Simulation summary

Formula, Space group, Case, Method, Result, lab value
SnCa₆GeO₂, "P4/mmm, No. 123", -1.2% biaxial strain in the (001) plane, SevenNet-l3i5 (machine-learned potential), average volume per atom 21.7 Å^3/atom, -
GaCr₄SiC₂, "P6̄m2, No. 187", -, DFT (LDA), average volume per atom 10.3 Å^3/atom, -
RuIr₃O₈ (ruthenium iridium oxide), "Cmmm, No. 65", -, PET-OMat-S (machine-learned potential), average volume per atom 10.9 Å^3/atom, -
AuAgIn3, C2, on the lattice of AuAgSn3, DFT-PBEsol, average nearest-neighbour interatomic distance 2.772 angstrom; avg. 1NN shell distance (In site) 2.995 angstrom, -
InBN₂, "P3m1, No. 156", -, r2SCAN+rVV10, average volume per atom 10.5 Å^3/atom, -
gallium monotelluride, -, "sheet, +1% uniaxial strain in its plane, at right angles to a shortest lattice vector", PBEsol+D3(BJ), strain energy per atom 0.738 meV/atom; uniaxial stress as force per unit width (positive for tension) 0.597 N/m, -
CuPt-ordered GaP₀.₅As₀.₅, -, R3m order with 50% unlike pairs, DFT-PBE, calculated band gap E_g 0.72 eV, "GaP0.5As0.5 (alloy, F-43m): band gap 2.05 eV"
Cu₂GaAlO₄ (copper gallium aluminum oxide), "P3̄m1, No. 164", -, SevenNet-l3i5+D3(BJ) (machine-learned potential), compression modulus 170 GPa, -